Computed values

rVV10 run on FeCoNi2Pt4 (I4/mmm) finished: D(E) averaged from about 0.4 eV below to about 0.4 eV above EF = 1.177 states/eV per atom, spin polarisation in the vicinity of the Fermi level = -50.38 %, largest single-site spin moment (m_max) = 3.029 μ_B